## amorphous HfO₂ with 6.7 OH groups/nm², Si atom (in Cl5Si2; bonded to 2 Cl and Si, and to O of the surface) of reacted Si2Cl6 (split into Cl5Si2 (on O) and Cl (with no bond to the surface)), adsorption density 0.84 nm⁻²
r²SCAN on r²SCAN+rVV10 geometries results
remark: one small patch, and a learned potential made the glass; other products may be lower
Bader charge of Si (ground state): 2.45 e
Bader charge of Si (with the core hole, counting its charge): 1.71 e
adsorbate's gain of Bader electrons with the core hole (which overstates the charge transfer): 0.27

## bare TiSi₂ (001) substrate (C54 phase), surface Si atom (bonded to 4 Ti and Si, and to Hf of the adsorbate; level with the adsorbate-free surface's top heavy atom; one of 2 alike) beside intact adsorbed Hf(NMe2)4, adsorption density 0.64 nm⁻²
r²SCAN on r²SCAN+rVV10 geometries results
remark: the thin slab distorts; the surface is metastable, as it has a lower form
Bader charge of Si (ground state): -0.75 e
Bader charge of Si (with the core hole, counting its charge): -1.17 e

## bare Si(111), with adatoms and rest atoms (2×2), surface Si atom (bonded to 3 Si, and to Hf of the adsorbate; 0.3 Å above the adsorbate-free surface's top heavy atom) beside reacted HfCl4 (split into Cl3Hf (on Si) and Cl (on Si)), adsorption density 0.65 nm⁻²
r²SCAN on r²SCAN+rVV10 geometries results
remark: the real surface's full reconstruction is left out; other products may be lower
Bader charge of Si (ground state): -0.06 e
Bader charge of Si (with the core hole, counting its charge): -0.75 e

## hydroxylated anatase TiO₂(001) at a terminal OH coverage of 4.7 nm⁻², Si atom (in C5H16NSi, which has no bond to the surface; bonded to 3 C and N) of reacted SiMe3(NMe2) (turned into C5H16NSi (with H from the slab, with no bond to the surface)), adsorption density 0.78 nm⁻²
r²SCAN on r²SCAN+rVV10 geometries results
remark: the real surface's full reconstruction is left out; other products may be lower
Bader charge of Si (ground state): 2.83 e
Bader charge of Si (with the core hole, counting its charge): 2.01 e
adsorbate's gain of Bader electrons with the core hole (which overstates the charge transfer): 0.07